first transition state in the aqueous cleavage of the Si-O bond of Si(CH3)2(OH)-OSi(OH)3 (a cluster model of a low-k organosilicate) by water (helped by NH3), 3 further explicit waters, etchant at 1 mol/L, associative path; at this point: Si-O forms and H transfer / ωB97M-V/SMD//B3LYP-D4 / Si-O WBO (bond to leaving group) 0.69 / IAO atomic charge at the Si centre 1.67 e / q_IAO(leaving O) -1.01 e / Wiberg index for the partially formed Si-O bond 0.30
the second transition state in the aqueous cleavage of the Si-O bond of SiF3-OSi(OH)3 (a cluster model of SiO2) by acetic acid, 3 further explicit waters, etchant at 1 mol/L, associative path; at this point: Si-O forms / ωB97M-V/SMD//B3LYP-D4 / Si-O WBO (bond to leaving group) 0.68 / IAO atomic charge at the Si centre 2.00 e / q_IAO(leaving O) -1.03 e / Wiberg index for the partially formed Si-O bond 0.10
the first transition state in the aqueous cleavage of the Si-O bond of Si(OSiH3)(OH)2-OSiH3 (a cluster model of SiO2) by water, 6 further explicit waters, in pure water, associative path; at this point: Si-O forms and H transfer / ωB97M-V/SMD//B3LYP-D4 / Si-O WBO (bond to leaving group) 0.58 / IAO atomic charge at the Si centre 1.86 e / q_IAO(leaving O) -1.04 e / Wiberg index for the partially formed Si-O bond 0.43
intermediate in the aqueous cleavage of the Si-O bond of Si(OH)2-O in the ring Si(OH)2O(SiH2O)3 (a cluster model of SiO2) by HF with H3PO4, 3 further explicit waters, etchant at 1 mol/L, its parts already together, associative path; at this point: adduct / ωB97M-V/SMD//B3LYP-D4 / Si-O WBO (bond to leaving group) 0.51 / IAO atomic charge at the Si centre 1.90 e / q_IAO(leaving O) -1.00 e / Si-F Wiberg bond order (new bond) 0.46
intermediate that forms when the F⁻ ion cleaves the Si–O bond of an aqueous Si(OH)₂F-OSi(OH)₃ cluster representing SiO₂, 4 further explicit waters, etchant at 1 mol/L, associative path; at this point: adduct / ωB97M-V/SMD//B3LYP-D4 / Si-O WBO (bond to leaving group) 0.67 / IAO atomic charge at the Si centre 1.95 e / q_IAO(leaving O) -1.03 e
first transition state in aqueous cleavage of the Si-O bond of Si(CH₃)(OH)₂-OSiH₃ (cluster model of a low-k organosilicate) by HF₂⁻, 1 further explicit water, etchant at 1 mol/L, associative path; at this point: Si-F forms / ωB97M-V/SMD//B3LYP-D4 / Si-O WBO (bond to leaving group) 0.61 / IAO atomic charge at the Si centre 1.81 e / q_IAO(leaving O) -1.04 e / Wiberg index for the partially formed Si-F bond 0.24
first transition state in the aqueous cleavage of the Si-O bond of Si(OH)F2-OSi(OH)3 (a cluster model of SiO2) by two HF, 3 further explicit waters, etchant at 1 mol/L, its parts already together, associative path; at this point: Si-F forms / ωB97M-V/SMD//B3LYP-D4 / Si-O WBO (bond to leaving group) 0.72 / IAO atomic charge at the Si centre 2.04 e / q_IAO(leaving O) -1.02 e / Wiberg index for the partially formed Si-F bond 0.20
transition state 2 of the aqueous-phase Si(OSiH₃)F₂-OSiH₃ + H₃PO₄ reaction (Si–O scission, cluster model of SiO₂), 3 further explicit waters, etchant at 1 mol/L, associative path; at this point: H transfer / ωB97M-V/SMD//B3LYP-D4 / Si-O WBO (bond to leaving group) 0.69 / IAO atomic charge at the Si centre 1.97 e / q_IAO(leaving O) -1.01 e
second intermediate in the aqueous cleavage of the Si-O bond of Si(OH)F2-OH by H3PO4 with H3O⁺, 3 further explicit waters, etchant at 1 mol/L, its parts already together, associative path; at this point: adduct / ωB97M-V/SMD//B3LYP-D4 / Si-O WBO (bond to leaving group) 0.42 / IAO atomic charge at the Si centre 2.00 e / q_IAO(leaving O) -0.70 e
intermediate in the aqueous cleavage of the Si-O bond of Si(OH)3-OH by H3PO4 with H3O⁺, 3 further explicit waters, etchant at 1 mol/L, its parts already together, associative path; at this point: adduct / ωB97M-V/SMD//B3LYP-D4 / Si-O WBO (bond to leaving group) 0.44
the first intermediate in the aqueous cleavage of the Si-O bond of Si(OSiH3)F2-OSiH3 (a cluster model of SiO2) by H3PO4, 2 further explicit waters, etchant at 1 mol/L, associative path; at this point: adduct / ωB97M-V/SMD//B3LYP-D4 / Si-O WBO (bond to leaving group) 0.68 / IAO atomic charge at the Si centre 1.97 e / q_IAO(leaving O) -1.00 e